Ag1 Np1 Rb1 Te3 [Cmcm] by r²SCAN+rVV10 -> Ag–Te nearest-neighbor distance 2.77 Å, Np–Te nearest-neighbor distance 3.07 Å, Rb–Te nearest-neighbor distance 3.65 Å
Cl6 Mn1 Tl3 [P-1] by r²SCAN+U+rVV10 -> V/N 27.6 A^3/atom